Computed values

Within DFT-PBEsol, ZnKSH [R$\bar{3}$m, #166] is found to have a reciprocal of the direction-averaged inverse hole effective mass of 0.699 m_e, a Hill shear modulus of 22.80 GPa, a polycrystalline Young's modulus (Hill) of 57.16 GPa, an elastic stiffness c11 of 75.17 GPa and an elastic stiffness c12 of 31.49 GPa.